First-principles data

## RuCuAl in P4/nmm, using the FeCuAl cell parameters
SevenNet-0 (machine-learned potential) results
lowest optical phonon at the zone centre (negative if imaginary): 122.8 cm⁻¹

## Hf2PtSe3Te3 in Cm, -1% [010] uniaxial strain
r²SCAN+D3(BJ) results
lowest optical phonon at the zone centre (negative if imaginary): 39.21 cm⁻¹

## ordered In0.5Al0.5Sb in R3m, +1.6% [11-20] uniaxial strain
PET-OMAD-S (machine-learned potential) results
lowest optical phonon at the zone centre (negative if imaginary): 30.09 cm⁻¹

## Cu3In2Ge in P6/mmm
MACE-MPA-0 (machine-learned potential) results
lowest optical phonon at the zone centre (negative if imaginary): 43.06 cm⁻¹

## MgYPd4 in F-43m
PBEsol results
lowest optical phonon at the zone centre (negative if imaginary): 30.62 cm⁻¹

## In2Al2AsBi3 in P-4m2
LDA results
lowest optical phonon at the zone centre (negative if imaginary): 20.64 cm⁻¹

## CsNbO3 in R3m
r²SCAN+D3(BJ) results
lowest optical phonon at the zone centre (negative if imaginary): 157.6 cm⁻¹
mean electronic relative permittivity: 4.435
long-wavelength refractive index (mean over directions): 2.106
birefringence (extraordinary less ordinary index): -0.186

## ZnV2Te4 in C2/m
PBEsol results
lowest optical phonon at the zone centre (negative if imaginary): 38.94 cm⁻¹